Computed values

compound, system, theory, remark, core-level Ru 3d5/2 binding-energy shift (relative to Ru bonded to 10 C in gaseous RuCp2) [eV], initial-state part of the Ru 3d5/2 shift (relative to Ru bonded to 10 C in gaseous RuCp2) [eV], final-state (screening) part of the Ru 3d5/2 shift (relative to Ru bonded to 10 C in gaseous RuCp2) [eV]
hydroxyl-covered (0001) face of alpha-Al2O3 bearing 15.3 bridged OH groups per square nanometre, "Ru atom (in C5H5Ru; bonded to 5 C, and to 3 O of the surface) of the adsorbed product of the step O-H* + RuCp2 → O-Ru(C5H5)* + CpH, at a coverage of 0.73/nm²", r²SCAN ΔSCF on r²SCAN+rVV10 geometries, not checked against measurements; the product may have lower forms; less sure for a transition metal in a compound, -0.91, -0.31, -0.60
adsorbate-free (100) surface of Si0.5Ge0.5 with p(2×2)-ordered tilted dimers, "Ru atom (bonded to 8 C, and to Si and Ge of the surface) of intact adsorbed RuCp2, at a coverage of 0.82/nm²", r²SCAN ΔSCF on r²SCAN+rVV10 geometries, "not checked against measurements; one random arrangement of the alloy; partly dissociated, with a bond stretched by over 18%; less sure for a transition metal in a compound", -0.25, 2.13, -2.38